According to r²SCAN, the hexagonal NbMoN2 (11-20) surface [P6_3/mmc] (thickness t = 4.3 Å) has a density of electronic states g(E) within roughly 0.2 eV on either side of the Fermi level of 0.822 states/eV per atom.